At the r²SCAN level, Li segregated at the Σ9 (114)[1-10] symmetric tilt grain boundary in bcc Mo (substituting for Mo 1.3 Å from the boundary plane, one solute atom per 0.84 nm²) (remark: this method missed its lab check) shows a segregation energy from a substitutional site in bulk Mo (negative if bound) of -0.11 eV.